Simulation summary

HSE06 predicts that TiSi₂O₆ (C2) (pressure: 10 GPa) has a theoretical VBM–CBM gap of 6.23 eV.

PBEsol predicts that TaReSi (Ima2) has a DOS within ~0.4 eV of EF of 0.483 states/eV per atom.

r2SCAN predicts that Pb₂Cd₃ZnSe₆ (P4/mmm) has a cell volume per atom of 24.6 Å3/atom.

PBE gives a 2D slab of HfSnS₄ (same cell size and shape as TiSnS₄) an average nearest-neighbour interatomic distance of 2.541 angstrom, a vertical height h between the lowest and highest atoms of 3.014 angstrom and an average Hf-site bond length (6 nearest neighbors) of 2.553 angstrom.